DFT results

Sr3In2O5Te (P4/mmm) / r2SCAN / V/N: 18.2 Å3/atom
LaScRu2O6 (R3, No. 146) / LDA (remark: doubtful: it includes the strain energy of another functional's geometry) / ΔEf: -2.35 eV atom⁻¹